Computed values

Crystal & Case & Theory & Remark & Thermodynamic charge-state transition energy (+2/+1) measured from the valence band top of amorphous InGaZnO$_{4}$ [eV] \\
\hline
O vacancy in the vicinity of the a-InGaZnO$_{4}$/a-SiO$_{2}$ interface & 2.2 Å into the amorphous InGaZnO4 from interface 2 & TASK & one site in one model; one charge is only metastable; the glass itself may hold the carrier; the defect moves or rebonds away from this site; an unsure charge correction; a lower structure may be missing; the same calculation in HSE06 missed its lab check & 2.73 \\